{"formula": "methylated amorphous SiO2 as a model for SiOCH, with 2.8 Si–CH3 nm⁻² and 1.4 OH nm⁻²", "case": "reaction hexyne → C6H10(CH3)* (in which the surface's Si-C bond parts, with what it took from the surface in brackets; hexyne = 3-hexyne), in-plane cell area 1.45 nm²", "xc": "r2SCAN+rVV10", "remark": "one patch of a glass that a learned potential made; the slab may have a lower form", "q_Bader of the reacting Si atom at the transition state [e]": 3.24}